Computed values

crystal & symmetry & method & ΔHf [eV atom⁻¹] \\
\hline
BiZnF6 & R-3, no. 148 & r2SCAN & -2.32 \\